Simulation summary

compound	space group	functional	remark	magnetization M [μB per atom]
La2Rh3Sn5	Ibam	r2SCAN+rVV10	the magnetic order is undecided	0.00
Co2AlO4	Imma	r2SCAN+U	-	0.00
ordered Cs0.75Rb0.25O2	I-42m	r2SCAN	the magnetic order is undecided	0.00
CaAl2Se4	Cccm	r2SCAN+rVV10	-	0.00
Ba4Mg	I4/mmm	r2SCAN	the magnetic order is undecided	0.01
caesium pentafluorotellurate(IV)	Pbcm	r2SCAN+rVV10	-	0.00
Li3Cd3Sn	P63/m	r2SCAN	-	0.00
La2IrCu3	Fmmm	r2SCAN	-	0.00